DD-PBE0 on HSE06 geometries run on monoclinic ZrO₂, N–Ge defect pair (N_O–Ge_Zr), charge 0, spin 1/2, on the O site with 3 Zr at a mean 2.09 Å, about C1 symmetry, nucleus: Zr with 6 O at 2.05 to 2.31 Å and 1 N at 2.25 Å, 2.25 Å from the atom with the most spin (remark: this charge is never the stable one; the isotropic part lacks core polarization) finished: axial ⁹¹Zr hyperfine coupling b (A∥ = a + 2b) = 0.71 MHz